First-principles data

crystal & space group & system & method & remark & result \\
\hline
Si(001)-(2×1) slab with the remaining surface sites passivated by hydrogen & - & band of the symmetric C-H stretch of CH3 bonded to Si (one mode per cell) at the reacting site after the step SiH3CH3(g) → SiH3* + CH3* (at the two atoms of one dimer (bare Si and bare Ge)), in-plane cell area of 2.4 nm² & DFT-PBEsol & the product may have lower forms & ν̃_harm 2947 cm⁻¹ \\
bare GaN(10-10) & - & C atom (in CHO2; bonded to H and 2 O) of reacted HCOOH (split into CHO2 (on Ga) and H (on N)), coverage 1.01 per nm² & r²SCAN+rVV10 & other products may be lower & C-H bond distance 1.10 angstrom; minimum bond distance r$_{min}$(C–O) 1.25 angstrom; longest C-O bond distance 1.27 angstrom; height relative to the topmost heavy atom of the surface before adsorption 2.3 angstrom \\
amorphous SiO2 with 4.1 OH per nm² & - & band of the Si-O stretch of OH bonded to Si (mixed with the bend of OH bonded to Si; motion of the slab's own bonds; the higher in wavenumber of 2 such; one mode per cell) at the reacting site after the step O-H* + Si(nPr)Cl3 → O-Si(nPr)Cl2* + HCl, 1.5 nm² cell & DFT-PBEsol & not checked against measurements; one small patch, and a learned potential made the glass; the product may have lower forms; rough, from few k-points & I$_{IR}$ per cell (in-plane, x + y) 34 km/mol \\
monoclinic HfO2 & P21/c & Ca on Hf's site next to S on O's site, charge +1, spin 1/2, on the O site with 3 Hf at a mean 2.08 Å, about C1 symmetry, nucleus: S with 1 O at 1.64 Å, 2 Hf at 2.50 to 2.60 Å and 1 Ca at 2.68 Å, part of the defect and with the most spin & DD-PBE0 on HSE06 geometries & this charge is never the stable one; the sign means little, as η is near 1 & C$_{Q}$(³³S) -48.1 MHz \\
diamond(100)-(2×1), with one H on each dimer atom & - & etch step (*C)2(*CH)CH → the surface without it + CH2(g) (CH2 leaving, with its neighbour's H), 1.01 nm² cell & ωB97M-V//r²SCAN+rVV10 & r2SCAN+rVV10 missed its lab check on barriers; a spin crossing wasn't calculated; for the first to leave a perfect terrace; its electronic state is in doubt; no saddle was found; other bonds change too & barrier height 11.44 eV \\
aqueous conversion of [Ce(CH3O3S)(H2O)8]²⁺ (tricapped trigonal prismatic, doublet, ligand bound by 1 sulfuryl O) to [Ce(CH3O3S)(H2O)7]²⁺ (tricapped trigonal prismatic, doublet, ligand bound by 2 sulfuryl O) & - & balanced by liquid water; ligand, in any protonation state: methanesulfonate & PBE0-D3(BJ)/SMD//B3LYP-D4 with no outer waters & not checked against measurements & standard Gibbs energy change (ΔG°, 25 °C) -2.1 kJ/mol \\
amorphous HfF4 & - & reaction Hf(NMe2)4* → Hf vacancy + Hf(NMe2)4(g) at a top Hf atom (originally bonded to 6 F), 1.39 nm² cell & r²SCAN+rVV10 & not checked against measurements; a state may be metastable; one site of one small amorphous model & energy change on desorption of the etch product 2.55 eV \\
rock-salt MgO & - & complex of a substitutional scandium impurity at the magnesium site and the magnesium vacancy (Sc$_\text{Mg}$–V$_\text{Mg}$), charge 0, spin 1/2, about Cs symmetry, nucleus: Sc with 6 O at 2.03 to 2.18 Å, part of the defect, 4.59 Å from the atom with the most spin & PBEsol on HSE06 geometries & HSE06, which gave the structure, may spread the hole too far & net spin within the atom's Voronoi cell 0.000 electrons \\
InGaZnO$_{4}$ (amorphous, quench rate = 3 K/ps) & - & Ga atom (bonded to 4 O; 3.60 Å from the defect) at an O vacancy (charge +2; the missing O was bonded to 1 Ga and 2 Zn; nearest metals Zn at 2.1 Å, Ga at 2.1 Å, Zn at 2.9 Å, In at 2.9 Å and Ga at 3.1 Å) & LAK on r²SCAN geometries & such values missed their lab check; a learned potential made the glass; includes a lasting rearrangement of the glass & gallium-71 quadrupolar coupling C_Q -20.6 MHz \\
4H-SiC & - & complex of a substitutional sulfur impurity at the carbon site and the silicon vacancy (S$_\text{C}$–V$_\text{Si}$), C_h–Si_k site pair, total magnetization 1 μ_B (q = -1) and 0 μ_B (q = -2) & DD-r²SCAN & such values missed their lab check & vertical emission energy for radiative capture of an electron by the defect in charge state -1 0.64 eV; vertical electron photoionization energy of the defect in charge state -2 1.48 eV; vertical emission energy for recombination of a valence band hole with the defect in charge state -2 2.02 eV; vertical absorption energy for exciting a valence band electron to the defect at charge -1 2.86 eV \\
an O vacancy with added F near the interface of orthorhombic Hf0.5Zr0.5O2(100) on amorphous Al2O3 & - & 0.7 Å into the amorphous Al2O3 from interface 1 & DFT-HSE06 & one site in one model; a lower structure may be missing; not checked against measurements & ΔE$_{r}$ of passivation by F$_{2}$ gas (ΔE$_{r}$ < 0 exothermic), E$_{F}$ = midgap of orthorhombic Hf$_{0.5}$Zr$_{0.5}$O$_{2}$ -4.39 eV; passivation reaction energy (negative if exothermic) from HF, releasing 1/2 H2 (Fermi level at mid-gap of orthorhombic Hf0.5Zr0.5O2) -1.49 eV \\
Re at the coincidence interface of Cu(111) with bcc Ta(110) & - & substituting on the most open Cu site, one solute atom per 0.78 nm², matched at 14:10 surface cells, rotated by 10.2°, Ta strained by 3.1% and -2.7% & DFT-r2SCAN & not checked against measurements; an idealized interface, with no sites tried inside the Ta & energy of the segregated solute minus that of the solute on a substitutional site in bulk Cu -1.48 eV \\